Computed values

With GGA-PBEsol, we obtain for monoclinic Al2 Cl3 Ga2 P3 in C2, no. 5 a cell length a of 11.36 Å, a unit cell dimension b of 6.143 Å, a c of 6.321 Å, a ρ of 3.278 g/cm³, a mean nearest-neighbor separation of 2.355 Å and a conventional-cell β of 115.6 deg.
Calculations on a 2D slab of CdI2-type germanium diiodide (2 layers) with LDA yield an EA of 4.18 eV.
Calculations on orthorhombic Al2 O5 Zr1 in Cmcm, no. 63 with GGA-PBEsol yield an E_f of -3.20 eV atom⁻¹.
With GGA-PBE, we obtain for a neutral Cu interstitial defect (Cu_i) in orthorhombic Al1 As2 Ga1 in C222, no. 21 (24-atom cell) a max. displacement of host atoms of 0.112 Å.